Simulation summary

Crystal & Case & Functional & Remark & d(O–W_ads) [Å] \\
\hline
bare, unpassivated (001) surface of the monoclinic polymorph of HfO₂ & surface O atom (bonded to W of the adsorbate; 2.8 Å above the adsorbate-free surface's top heavy atom) beside reacted WF6 (split into F5OW (with O from the slab, on Hf) and F (on Hf)), coverage = 0.95/nm2 & r²SCAN+rVV10 & the surface is metastable, as it has a lower form; other products may be lower & 1.68 \\